First-principles data

amorphous InGaZnO4, Ga atom (neighbours O at 1.88, 1.90 and 1.90 Å; H at 1.53 Å; nearest metal Ga at 3.20 Å; 1.53 Å from the defect) at an O vacancy holding one H (charge -1; as H on metal; the missing O was bonded to 1 In, 1 Ga and 1 Zn; nearest metals In at 1.9 Å, Ga at 2.1 Å, Zn at 2.1 Å, Ga at 2.8 Å and Ga at 3.2 Å) by r2SCAN ΔSCF (remark: not checked against measurements; a learned potential made the glass; it may ionize in a larger cell; metals trap two of the electrons, and in HSE06 such forms are almost never as stable as charge +1; without the cell's charged background, about 0.2 eV higher per unit of positive charge) => E_B(Ga 2p) − ⟨E_B(Ga 2p, defect-free film)⟩ 0.01 eV
hydroxylated α-Al₂O₃(0001) with a bridging OH density of 15.3 nm⁻², band of the skeletal bend at CH bonded to two C and Hf (the lower in wavenumber of 2 such; one mode per cell) at the reacting site after the step O-H* + Hf(MeCp)2Me(OMe) → O-Hf(MeCp)2(OMe)* + CH4, cell area 1.4 nm² by rev-vdW-DF2 (remark: not checked against measurements; the product may have lower forms) => absolute IR intensity A per cell (E-field perpendicular to the surface) 0.1 km/mol
post-reaction complex for the gas-phase ligand metathesis Nb(CH₃)₃Cl₂ + Al(CH₃)₃ → Nb(CH₃)₄Cl + Al(CH₃)₂Cl, multiplicity: singlet by PW6B95-D3(BJ)//ωB97X-D3(BJ) (remark: not checked against measurements) => H − H(separated reactants) at 298 K -70.9 kJ mol⁻¹
P-doped silica glass (PSG, atomic P/Si = 1/8, Si₃₂P₄O₇₄ supercell), reaction Si-O + H2O → Si-OH + H-O of one molecule with one Si-O bond, a single typical 1.62 Å bond between the attacked Si (bound to 4 O) and the leaving O (bound to 2 Si, bond angle 148°) by PBE0-D3(BJ) on r2SCAN+rVV10 geometries (remark: the glass is a bond-switching model) => theoretical E_LUMO − E_HOMO at Γ for the starting cell without the molecule 7.79 eV, theoretical Γ-point electronic gap of the cell in the initial state (molecule in place, not yet reacted) 7.78 eV, theoretical electronic gap of the cell at k = 0 in the transition state (TS) 7.74 eV, theoretical E_g(Γ) of the product cell 7.72 eV